- α-PdCl2(110) surface, top Pd atom (originally bonded to 4 Cl) carrying 1 hfac (the surface has 1 Cl fewer), lateral cell area of 1.55 nm²: r2SCAN+rVV10 Bader charge on Pd 0.82 e, sum of the Bader charges of the ligands -0.38 e, outward relaxation of the Pd atom 0.21 angstrom, shortest Pd–surface bond length 2.31 angstrom, number of bonds still linking the Pd atom to the surface 3